{"formula": "bixbyite In2O3", "sg": "Ia-3", "case": "interstitial F, charge 0, spin 1/2, about C1 symmetry, nucleus: In with 6 O at 2.16 to 2.26 Å and 1 F at 2.17 Å, 2.17 Å from the atom with the most spin", "xc": "DD-PBE0 on HSE06 geometries", "remark": "the isotropic part lacks core polarization", "Fermi contact hyperfine parameter a of ¹¹⁵In [MHz]": -66.2, "¹¹⁵In dipolar hyperfine coupling T (A∥ = A_iso + 2T) [MHz]": -1.10}
{"formula": "monoclinic indium gallium zinc oxide InGaZnO4", "sg": "P2/m", "case": "(Vac_In + Si_Ga) complex, Ga and Zn ordered in rows, charge -1, spin 1/2, on the In site with 6 O at a mean 2.19 Å, about C1 symmetry, nucleus: In with 6 O at 2.09 to 2.26 Å, 2.24 Å from the atom with the most spin", "xc": "r²SCAN on HSE06 geometries", "remark": "the isotropic part lacks core polarization", "Fermi contact hyperfine parameter a of ¹¹⁵In [MHz]": -78.8, "¹¹⁵In dipolar hyperfine coupling T (A∥ = A_iso + 2T) [MHz]": -2.44}